[r2SCAN] Al₂Pt in Fm3̄m, fluorite phase, (111)[11̄0] shear deformation with the remaining strain components free to relax: interatomic distance of the Al-Al neighbours stretched most by the load at 0% strain in shear = 2.949 Å, interatomic distance of the Al-Al neighbours stretched most by the load at 1.4% strain in shear = 2.977 Å, interatomic distance of the Al-Al neighbours stretched most by the load at 3.5% strain in shear = 3.023 Å, interatomic distance of the Al-Al neighbours stretched most by the load at 7% strain in shear = 3.120 Å, interatomic distance of the Al-Al neighbours stretched most by the load at 8.8% strain in shear = 3.183 Å